Compound, System, Theory, Remark, Result
amorphous SiO₂ surface bearing 4.1 OH per square nanometer, "etch step (*O)3SiF + SF4(g) → (*O)2SiF2 + *OSF3 (SF4 breaking the Si-O back bond), at the silicon atom that originally has one 1.58 Å Si-F bond and 1.60, 1.61 and 1.63 Å Si-O bonds, losing the 1.60 Å bond, 1.45 nm² per cell", HSE06-D3(BJ)//r²SCAN+rVV10 with a CCSD(T) cluster correction, "not checked against measurements; one patch of a glass that a learned potential made; one site of one small amorphous model; the reference surface relaxed to a lower form; the surface is metastable, as it has a lower form", reactant adsorption energy (negative if bound) -0.51 eV; energy of the product state with respect to the non-interacting reactants 0.28 eV
clean Si(001)-(2×1) under −3.0% biaxial strain, "reaction BH3(g) → BH2* + H* (dissociative adsorption) at the two atoms of one dimer (bare Si and bare Si), slab model with a 2.22 nm² lateral cell", rev-vdW-DF2//r²SCAN+rVV10, not checked against measurements, "adsorption energy before reaction (negative if bound) -1.89 eV; overall reaction energy, from the separated reactants to the product -1.86 eV"